First-principles data

* CaCu2Al4 (space group Pnma): r2SCAN NN Cu–Al separation 2.42 Å, NN Ca–Cu separation 3.16 Å
* C12H8CuN4O2 (space group P21): r²SCAN+rVV10 modulus of elasticity in shear 7.7 GPa, E-modulus 20.2 GPa, Poisson's ratio σ 0.32, density 1.77 g/cm³, incompressibility K 13.7 GPa, universal anisotropy factor AU 4.5
* Cu2Zn (space group Cmcm, #63): r2SCAN width of the photon-energy range with hyperbolic dispersion 0.00 eV, interband ε2 averaged over 800–2500 nm 20
* silver tetrathiotungstate (space group P-42m, #111): r²SCAN+rVV10 calculated lowest direct bandgap including spin-orbit interaction 1.43 eV